Simulation summary

Task: estimate the r2SCAN result for an O atom (bonded to 1 In and 2 Ga; 3.36 Å from the defect) at interstitial H (charge -1; as a hydroxyl; nearest metals Ga at 2.6 Å, Ga at 2.6 Å, Ga at 2.8 Å, Ga at 2.8 Å and In at 3.0 Å) in amorphous In-Ga mixed oxide with a molar In-to-Ga ratio of 1:5 (remark: such values missed their lab check; a learned potential made the glass; the structure isn't a minimum in HSE06; metals trap two of the electrons, and in HSE06 such forms are almost never as stable as charge +1; includes a lasting rearrangement of the glass).
Answer: nuclear quadrupole coupling constant C_Q of ¹⁷O 4.26 MHz and EFG asymmetry parameter η 0.77

Q: What does r²SCAN with semicore states give for an O atom (bonded to 2 Ga and 2 Zn at 1.83 to 2.22 Å) in amorphous Ga-Zn mixed oxide with a molar Ga-to-Zn ratio of 5:1 (pristine, quenched model 3) (remark: such values missed their lab check; a learned potential made the glass; the sign means little, as η is near 1)?
A: The nuclear quadrupole coupling constant C_Q of ¹⁷O is -3.33 MHz.

Task: estimate the LAK on r²SCAN geometries result for an O atom (bonded to 1 In and 2 Ga; 2.72 Å from the defect) at interstitial H (charge -1; as H on metal; nearest metals Ga at 1.5 Å, In at 2.5 Å, Ga at 2.6 Å, Ga at 3.1 Å and In at 3.4 Å) in amorphous In-Ga oxide (In:Ga = 2:1) (remark: such values missed their lab check; a learned potential made the glass; usually not the lowest form at this charge; includes a lasting rearrangement of the glass; the sign means little, as η is near 1).
Answer: nuclear quadrupole coupling constant C_Q of ¹⁷O -3.98 MHz

Task: estimate the LAK on r²SCAN geometries result for an O atom (bonded to 1 In and 2 Ga; 3.53 Å from the defect) at an O vacancy with one H 3.9 Å away (charge -1; as H on metal; the missing O was bonded to 2 In and 1 Ga; the metals nearest to the vacant site are In at 1.6 Å, In at 2.0 Å, In at 2.9 Å, In at 3.5 Å and Ga at 3.5 Å) in amorphous InGaZnO₄ with a low mass density of 5.24 g cm⁻³ (remark: such values missed their lab check; a learned potential made the glass; metals trap two of the electrons, and in HSE06 such forms are almost never as stable as charge +1; the sign means little, as η is near 1).
Answer: nuclear quadrupole coupling constant C_Q of ¹⁷O 4.41 MHz

Q: What does r2SCAN give for an O atom (bonded to 4 Zn; 3.50 Å from the defect) at an O vacancy with one H 2.4 Å away (charge -1; as H on metal; the missing O was bonded to 2 In and 2 Zn; the metals nearest to the vacant site are In at 1.8 Å, Zn at 2.2 Å, In at 2.4 Å, Zn at 2.4 Å and Zn at 3.5 Å) in amorphous In-Zn oxide (In:Zn = 1:2) (remark: such values missed their lab check; a learned potential made the glass; it may ionize in a larger cell; metals trap two of the electrons, and in HSE06 such forms are almost never as stable as charge +1)?
A: The nuclear quadrupole coupling constant C_Q of ¹⁷O is 3.85 MHz and the EFG asymmetry parameter η is 0.28.

Task: estimate the LAK on r²SCAN geometries result for an O atom (bonded to 2 In and 1 Ga; 3.83 Å from the defect) at an O vacancy holding one H (charge -1; as H on metal; the missing O was bonded to 2 In and 2 Zn; nearest metals Zn at 2.0 Å, In at 2.0 Å, Zn at 2.2 Å, In at 2.4 Å and Zn at 3.1 Å) in amorphous In-Ga-Zn oxide (In:Ga:Zn = 5:1:6) (remark: such values missed their lab check; a learned potential made the glass; it may ionize in a larger cell; metals trap two of the electrons, and in HSE06 such forms are almost never as stable as charge +1).
Answer: nuclear quadrupole coupling constant C_Q of ¹⁷O 4.30 MHz

Q: What does r²SCAN with semicore states give for an O atom (bonded to 2 In and 1 Ga at 1.87 to 2.21 Å) in amorphous oxide with a metal composition of In:Ga:Zn = 3:1:1 (pristine, quenched model 6) (remark: such values missed their lab check; a learned potential made the glass)?
A: The nuclear quadrupole coupling constant C_Q of ¹⁷O is 3.61 MHz.

Q: What does LAK on r²SCAN geometries give for an O atom (bonded to 1 In, 1 Ga and 1 Zn; 2.44 Å from the defect) at interstitial H (charge -1; as H on metal; nearest metals Zn at 1.7 Å, In at 1.8 Å, Ga at 2.8 Å, Ga at 2.9 Å and Ga at 3.4 Å) in amorphous oxide with a metal composition of In:Ga:Zn = 1:4:1 (remark: such values missed their lab check; a learned potential made the glass; usually not the lowest form at this charge; the sign means little, as η is near 1)?
A: The nuclear quadrupole coupling constant C_Q of ¹⁷O is 3.56 MHz.

Task: estimate the LAK on r²SCAN geometries result for an O atom (bonded to 2 In and 1 Ga at 1.87 to 2.14 Å) in amorphous oxide with a metal composition of In:Ga:Zn = 2:3:1 (pristine, quenched model 3) (remark: such values missed their lab check; a learned potential made the glass).
Answer: nuclear quadrupole coupling constant C_Q of ¹⁷O 3.49 MHz

Q: What does HSE06 on r²SCAN geometries give for an O atom (bonded to 2 In and 2 Zn; 2.75 Å from the defect) at an O vacancy holding one H (charge -1; as H on metal; the missing O was bonded to 1 In and 3 Zn; nearest metals Zn at 1.9 Å, Zn at 2.0 Å, Zn at 2.1 Å, In at 2.6 Å and Zn at 3.1 Å) in amorphous In-Zn mixed oxide with a molar In-to-Zn ratio of 1:5 (remark: such values missed their lab check; a learned potential made the glass; metals trap two of the electrons, and in HSE06 such forms are almost never as stable as charge +1)?
A: The nuclear quadrupole coupling constant C_Q of ¹⁷O is 2.04 MHz.

Task: estimate the LAK on r²SCAN geometries result for an O atom (bonded to 1 Ga and 3 Zn; 3.32 Å from the defect) at an O vacancy holding one H (charge -1; as H on metal; the missing O was bonded to 2 Ga and 1 Zn; nearest metals Zn at 1.7 Å, Ga at 1.9 Å, Zn at 2.5 Å, Zn at 3.0 Å and Ga at 3.1 Å) in amorphous Ga-Zn mixed oxide with a molar Ga-to-Zn ratio of 1:1 (remark: such values missed their lab check; a learned potential made the glass; metals trap two of the electrons; includes a lasting rearrangement of the glass).
Answer: nuclear quadrupole coupling constant C_Q of ¹⁷O 3.06 MHz

Q: What does LAK on r²SCAN geometries give for an O atom (bonded to 2 In and 1 Zn at 1.85 to 2.15 Å) in amorphous In-Zn mixed oxide with a molar In-to-Zn ratio of 5:1 (pristine, quenched model 4) (remark: such values missed their lab check; a learned potential made the glass)?
A: The nuclear quadrupole coupling constant C_Q of ¹⁷O is 3.27 MHz.

Task: estimate the HSE06 on r²SCAN geometries result for an O atom (bonded to 2 Ga and 1 Zn; 3.13 Å from the defect) at an O vacancy (charge +2; the missing O was bonded to 2 Ga and 1 Zn; nearest metals Ga at 2.1 Å, Zn at 2.1 Å, Ga at 2.5 Å, Zn at 2.8 Å and Ga at 3.1 Å) in amorphous Ga-Zn mixed oxide with a molar Ga-to-Zn ratio of 2:1 (remark: such values missed their lab check; a learned potential made the glass; includes a lasting rearrangement of the glass).
Answer: nuclear quadrupole coupling constant C_Q of ¹⁷O 5.53 MHz

Q: What does HSE06 on r²SCAN geometries give for an O atom (bonded to 2 Ga and 2 Zn; 2.74 Å from the defect) at an O vacancy (charge 0; the missing O was bonded to 1 Ga and 3 Zn; nearest metals Ga at 1.4 Å, Zn at 1.6 Å, Zn at 2.2 Å, Zn at 2.3 Å and Zn at 3.2 Å) in amorphous Ga-Zn mixed oxide with a molar Ga-to-Zn ratio of 1:2 (remark: such values missed their lab check; a learned potential made the glass)?
A: The nuclear quadrupole coupling constant C_Q of ¹⁷O is -3.51 MHz.

Task: estimate the LAK on r²SCAN geometries result for an O atom (bonded to 3 Ga; 2.77 Å from the defect) at interstitial H (charge +1; as a hydroxyl; nearest metals Ga at 2.4 Å, Ga at 2.5 Å, Ga at 2.7 Å, Ga at 3.0 Å and Ga at 3.5 Å) in Ga₂O₃ in the amorphous state (remark: such values missed their lab check; a learned potential made the glass; includes a lasting rearrangement of the glass).
Answer: nuclear quadrupole coupling constant C_Q of ¹⁷O 4.37 MHz

Q: What does r2SCAN give for an O atom (bonded to 3 In and 2 Zn; 3.61 Å from the defect) at interstitial H (charge -1; as H on metal; nearest metals In at 1.8 Å, Zn at 2.2 Å, Zn at 2.5 Å, In at 2.7 Å and In at 3.0 Å) in amorphous In-Zn oxide (In:Zn = 2:1) (remark: such values missed their lab check; a learned potential made the glass; usually not the lowest form at this charge; includes a lasting rearrangement of the glass)?
A: The nuclear quadrupole coupling constant C_Q of ¹⁷O is 3.62 MHz and the EFG asymmetry parameter η is 0.54.

Task: estimate the r2SCAN result for an O atom (bonded to 2 In and 2 Zn; 3.40 Å from the defect) at an O vacancy holding one H (charge +1; as H on metal; the missing O was bonded to 2 In and 2 Zn; nearest metals Zn at 1.9 Å, Zn at 2.0 Å, In at 2.2 Å, In at 2.4 Å and Ga at 3.3 Å) in amorphous In-Ga-Zn oxide (In:Ga:Zn = 5:1:3) (remark: such values missed their lab check; a learned potential made the glass).
Answer: nuclear quadrupole coupling constant C_Q of ¹⁷O 4.26 MHz and EFG asymmetry parameter η 0.70

Q: What does LAK on r²SCAN geometries give for an O atom (bonded to 2 In and 1 Ga; 3.57 Å from the defect) at an O vacancy (charge +2; the missing O was bonded to 1 In, 1 Ga and 1 Zn; nearest metals Zn at 2.7 Å, Zn at 2.7 Å, Ga at 2.8 Å, In at 3.1 Å and Ga at 3.6 Å) in amorphous oxide with a metal composition of In:Ga:Zn = 2:1:2 (remark: such values missed their lab check; a learned potential made the glass; includes a lasting rearrangement of the glass)?
A: The nuclear quadrupole coupling constant C_Q of ¹⁷O is 5.28 MHz.

Task: estimate the HSE06 on r²SCAN geometries result for an O atom (bonded to 3 In; to 3 In and 1 Ga without the defect; 2.96 Å from the defect) at an O vacancy holding one H (charge -1; as H on metal; the missing O was bonded to 4 In; nearest metals In at 2.0 Å, In at 2.1 Å, In at 2.3 Å, In at 2.4 Å and In at 3.8 Å) in amorphous In-Ga mixed oxide with a molar In-to-Ga ratio of 1:1 (remark: such values missed their lab check; a learned potential made the glass; it may ionize in a larger cell; metals trap two of the electrons, and in HSE06 such forms are almost never as stable as charge +1).
Answer: nuclear quadrupole coupling constant C_Q of ¹⁷O 2.18 MHz

Q: What does LAK on r²SCAN geometries give for an O atom (bonded to 2 In and 1 Ga; 3.62 Å from the defect) at interstitial H (charge -1; as H on metal; nearest metals In at 1.7 Å, In at 2.0 Å, In at 3.0 Å, In at 3.3 Å and In at 3.4 Å) in amorphous In-Ga mixed oxide with a molar In-to-Ga ratio of 3:1 (remark: such values missed their lab check; a learned potential made the glass; usually not the lowest form at this charge)?
A: The nuclear quadrupole coupling constant C_Q of ¹⁷O is 4.96 MHz.